DFT results

Formula; Space group; Functional; Result
NH4F·NH3; Pca21, #29; r²SCAN+rVV10; "elastic constant (C11) 31.8 GPa; elastic constant (C12) 19.6 GPa; elastic constant (C13) 21.4 GPa; elastic constant (C22) 27.8 GPa; elastic constant (C23) 19.3 GPa; elastic constant (C33) 32.8 GPa"
ordered NbTe0.5Se1.5; P3m1, #156; r²SCAN+rVV10; "elastic constant (C11) 137 GPa; elastic constant (C12) 45.6 GPa; elastic constant (C13) 12.1 GPa; elastic constant (C33) 40.2 GPa; elastic constant (C44) 11.6 GPa; elastic constant (C14) -0.9 GPa"
AsP3; Cm, #8; r²SCAN+rVV10; "elastic constant (C11) 49.0 GPa; elastic constant (C12) 8.2 GPa; elastic constant (C13) 0.4 GPa; elastic constant (C22) 182 GPa; elastic constant (C23) 41.4 GPa; elastic constant (C33) 54.9 GPa"
SrCuSbSe3; P21/m, #11; r²SCAN+rVV10; "elastic constant (C11) 65.5 GPa; elastic constant (C12) 35.2 GPa; elastic constant (C13) 35.1 GPa; elastic constant (C22) 106 GPa; elastic constant (C23) 24.0 GPa; elastic constant (C33) 85.0 GPa"